DFT results

At the r²SCAN level, CuAg3 [No. 187] shows a ΔE_f of 0.09 eV per atom.
At the HISS level, the NiK2O2(110) surface [No. 139] (slab thickness = 5.5 Å) shows an electron affinity of 0.96 eV.
At the r²SCAN level, MnPbAgLiCl6 [No. 146] shows an average electron effective mass of 1.54 m0.
According to r²SCAN, the ScSeS(010) surface [No. 2] (slab thickness = 9.6 Å) has an electron affinity of 4.10 eV.